DFT results

- Rh5Cu (space group P4/mmm), (101) surface, 5.2 Å film: r²SCAN+SOC (remark: doubtful: it includes the strain energy of another functional's geometry) surface energy 2.46 J/m2
- VCoSi (space group P63mc), (11-20) surface, 3.9 Å film: PBEsol surface energy 2.59 J/m2
- TlMnVCl₆ (space group No. 149), (112̄0) surface, 9.5 Å thick layer: PBEsol surface energy 0.20 J/m2
- Pt₄NiAg (space group No. 123), (101) surface, 8.0 Å thick layer: r2SCAN surface energy 1.86 J/m2
- Sr3NiAu (space group C2/m), (010) surface, 8.2 Å film: r²SCAN+rVV10 surface energy 0.66 J/m2
- ScRhAu₂ (space group No. 139), (100) surface, 7.8 Å thick layer: r2SCAN surface energy 1.71 J/m2
- MgAuZn₂ (space group No. 119), (100) surface, 12.2 Å thick layer: PET-MAD-S 1.6 (machine-learned potential) surface energy 1.00 J/m2
- MoMn₂Al (space group No. 123), (110) surface, 8.3 Å thick layer: PET-OMat-S (machine-learned potential) surface energy 2.23 J/m2